Simulation summary

compound, method, remark, Em(Mo_Ru–V_Ru) along [0001] [eV], Em(Mo_Ru–V_Ru) along [57̄20] [eV], Mo interstitial(cy) migration barrier along [0001] [eV], Mo interstitial(cy) migration barrier along [57̄20] [eV]
Mo diffusion along the Σ13 (31-40)[0001] symmetric tilt grain boundary in hcp Ru, GGA-PBEsol, the same calculation in r2SCAN missed its lab check, 1.76, 1.78, 1.02, 2.14